amorphous indium-gallium oxide (1:2 In:Ga), Ga atom (bonded to 5 O; to 4 O without the defect; 3.91 Å from the defect) at interstitial H (charge -1; as H on metal; nearest metals Ga at 1.7 Å, In at 1.9 Å, Ga at 3.0 Å, Ga at 3.3 Å and In at 3.3 Å)
functional: HSE06 on r2SCAN geometries
remark: such values missed their lab check; a learned potential made the glass; usually not the lowest form at this charge
quadrupole coupling C_Q of ⁷¹Ga: -22.3 MHz

amorphous indium-gallium oxide (1:5 In:Ga), Ga atom (bonded to 4 O and 1 H; to 5 O without the defect; 1.75 Å from the defect) at an O vacancy holding one H (charge -1; as H on metal; the missing O was bonded to 3 Ga; nearest metals Ga at 1.7 Å, Ga at 1.8 Å, Ga at 2.2 Å, In at 3.2 Å and Ga at 3.4 Å)
functional: HSE06 on r2SCAN geometries
remark: such values missed their lab check; a learned potential made the glass; metals trap two of the electrons, and in HSE06 such forms are almost never as stable as charge +1
quadrupole coupling C_Q of ⁷¹Ga: 7.8 MHz

amorphous InGaZnO_x (In/Ga/Zn molar ratio 1/4/1), Ga atom (bonded to 5 O; 3.14 Å from the defect) at interstitial H (charge -1; as H on metal; nearest metals Zn at 1.8 Å, In at 1.9 Å, Ga at 2.9 Å, Zn at 2.9 Å and In at 3.1 Å)
functional: HSE06 on r2SCAN geometries
remark: such values missed their lab check; a learned potential made the glass; usually not the lowest form at this charge
quadrupole coupling C_Q of ⁷¹Ga: 13.4 MHz

Ga2O3 with an amorphous structure, Ga atom (bonded to 4 O at 1.82 to 1.86 Å) (the lower in coupling of 2 such), defect-free, quenched sample 6
functional: LAK on r2SCAN geometries
remark: such values missed their lab check; a learned potential made the glass
quadrupole coupling C_Q of ⁷¹Ga: -11.6 MHz